Simulation summary

Q: What does r2SCAN give for Ag2BeSnS4 in I-4?
A: The specific isochoric heat capacity cv at T = 298 K is 0.374 J/(g K).

Q: What does r2SCAN give for BaCuP2O7 in P-1?
A: The specific isochoric heat capacity cv at T = 298 K is 0.490 J/(g K).

Task: estimate the r2SCAN result for CsCl-type caesium auride in Pm-3m.
Answer: specific isochoric heat capacity cv at T = 298 K 0.151 J/(g K)

Task: estimate the r2SCAN+rVV10 result for Ba2AuN in R-3m.
Answer: specific isochoric heat capacity cv at T = 298 K 0.197 J/(g K)